Pd₅Ca (P6/mmm) was studied in r²SCAN, where its magnetic moment equals 0.00 μB per atom. Within r²SCAN, ZnY₅Te₄ (I4/m) is found to have a magnetic moment of 0.00 μB per atom. Within r²SCAN, Ge(TeO3)2 (P21/c) is found to have a r2SCAN phonon thermal conductivity in the a direction at 300 K from Boltzmann transport theory of 11.17 W/mK, a r2SCAN lattice thermal conductivity κ_L in the b direction at 300 K from the phonon Boltzmann equation of 4.57 W/mK, a lattice thermal conductivity κ_L in the c direction at 300 K from the phonon BTE with the r2SCAN functional of 7.33 W/mK, a phonon MFP at 50% of cumulative κ_L at 300 K from the Boltzmann transport equation with r2SCAN of 59.6 nm, a direction-averaged phonon thermal conductivity of the isotopically pure crystal at 300 K from the Boltzmann transport equation with r2SCAN of 7.47 W/mK and a relative weight of four-phonon processes in the scattering of heat-conducting phonons at 300 K (r2SCAN Boltzmann transport) of 6.2 %. LaCoSi3 (I4mm) was studied in r²SCAN, where its density equals 5.58 g/cc, its signed distance to the hull of all other phases (positive above) equals -3 meV per atom and its electronic DOS g(E_F) equals 0.37 per eV per atom. The (110) surface of MnNiSn (F-43m) was studied in r²SCAN, where its surface energy equals 1.31 J/m². The (102) surface plane of ordered chalcopyrite SnZnP₂ was studied in r2SCAN+rVV10, where its surface energy equals 1.01 J/m². Within a learned potential, harmonic, on a structure that the potential relaxed and DFT didn't, Zn₂SrO₃ (Cmc2₁) is found to have a lowest zone-center optical phonon frequency (MLIP, imaginary shown as negative) of 87 cm^-1, a highest Γ-point phonon frequency without LO-TO splitting (machine-learning potential) of 589 cm^-1, a lowest vibrational wavenumber among modes that double the unit cell (machine-learned force field, negative when imaginary) of 17 cm^-1, an imaginary soft-mode frequency from an ML potential (most negative value, 0 if none) of 0 cm^-1, an upper limit of the phonon spectrum predicted by an ML potential of 612 cm^-1 and an average phonon frequency from a machine-learning interatomic potential of 298 cm^-1. Within Meep, on r2SCAN, Ho2Tm2Ir3 (R-3m) is found to have a contrast for dense lines and spaces on the mask of 93.3 % and a best focus (BF) difference between two pitches on the photomask of 7.2 nm. Within Boltzmann equation in r2SCAN+U, delafossite FeCuO₂ (R-3m) is found to have a mean phonon Γ/ω (r2SCAN+U, 300 K) of 2.0 %. Zn₃K₂SiAs₄ (C222) was studied in r²SCAN, where its LTC in the direction of easiest heat flow at 300 K from the phonon Boltzmann equation at the r2SCAN level equals 1.79 W/mK and its proportion of κ_lat remaining with grain-boundary scattering in 50 nm grains at 300 K (r²SCAN meta-GGA) equals 76.8 %. Hf4PdCu (Cmmm) was studied in r²SCAN, where its shear modulus of elasticity equals 57 GPa and its Young's modulus equals 150 GPa. Within r2SCAN+rVV10, La2Bi2Ti3O12 (I4/mmm) is found to have a density of 7.20 g/cc, a signed distance to the hull of all other phases (positive above) of -3 meV per atom and an E_coh of 6.35 eV per atom.